DFT results

Calculations on the (10-10) face of LaPd2Ga [P63/mmc, #194] (11.4-Å-thick slab) with HISS yield a theoretical E_g of 0.00 eV.
With GGA-PBEsol, we obtain for the (10-10) face of LaNi3Si2 [P63/mmc, #194] (10.2-Å-thick slab) a density of states N(E) averaged over approximately E_F ± 0.2 eV of 0.674 states/eV per atom.
Calculations on SrGeSe3 [C2/m, #12] with DFT-LDA yield a m_e* of 0.17 mₑ.
With GAM, we obtain for the (1 1 0) face of LaTaO4 [Cmc21, #36] (7.6-Å-thick slab) (remark: doubtful: it includes the strain energy of another functional's geometry) a surface energy of 0.75 J/m^2.
With r2SCAN meta-GGA, we obtain for a thin (11-20)-oriented layer of MgCu2Se2 (thickness ≈ 8 Å, indices referred to the ordered cell, S substituted for the outermost Se) an ionization potential of 5.00 eV.
With r2SCAN meta-GGA, we obtain for the (0 0 1) face of IrIn2O6 [Pnnm, #58] (13.1-Å-thick slab) a surface energy of 1.52 J/m^2.
With WC, we obtain for a Ti atom occupying an Al lattice site (Ti(Al)) in CuAlTe2 [I-42d, #122] (1-in-8 replacement) a total magnetic moment per cell of 1 μ_B and a highest spin magnetic moment among all atomic sites of 1.077 μ_B.
With r2SCAN meta-GGA, we obtain for the (11-20) face of BaAgF6 [R-3m, #166] (11.3-Å-thick slab) a workfunction of 7.87 eV.